At the DFT-r2SCAN level, N on O's site near the interface of amorphous Al2O3 on bixbyite In2O3(001) (0.1 Å into the bixbyite In2O3 from interface 1) (remark: one site in one model; shallow levels aren't counted; includes a wider rearrangement of the stack) shows a stable charge with the Fermi level at the VBM of bixbyite In2O3 of 3 e and a stable charge with the Fermi level at the CBM of bixbyite In2O3 of -1 e.